Calculated properties

rSCAN predicts that monoclinic Ga₄NAs₃ [No. 8] (at 5 GPa) has a mean density of states in a window of roughly ±0.2 eV centred on EF of 0.025 states/eV per atom. DFT (r2SCAN) predicts that tetragonal ZrCr₂Pd₉ [No. 123] has a mean density of states in a window of roughly ±0.4 eV centred on EF of 0.875 states/eV per atom, a spin polarization near the Fermi level of 39.86 % and a maximum local spin moment of 3.454 μ_B. hybrid DFT (HSE06) gives trigonal TaNbHf₂Se₆Te₂ [No. 156] (remark: doubtful: it includes the strain energy of another functional's geometry) a heat of formation of -1.08 eV atom⁻¹. hybrid DFT (HSE06) predicts that trigonal Co₂AlSi₂ [No. 164] (-3% biaxial strain in the (0001) plane) has a calculated E_gap of 0.00 eV. DFT-PBEsol gives cubic CaMgCo₄ [No. 216] a heat of formation of 0.08 eV atom⁻¹. DFT (LDA) predicts that NaCaLuF6 [P3] (remark: doubtful: it includes the strain energy of another functional's geometry) has a heat of formation of -3.97 eV atom⁻¹. CAM-B3LYP gives monoclinic Zn₂HgS₂Te [No. 8] a calculated Eg^dir of 4.030 eV. DFT-PBEsol gives tetragonal Pb₂CdS₃ [No. 139] a second-order elastic constant C44 of 10.49 GPa, a νH of 0.315, a polycrystalline longitudinal sound velocity of 3.508 km/s, an isotropic aggregate VS of 1.824 km/s and an elastic Debye temperature θD of 210.7 K.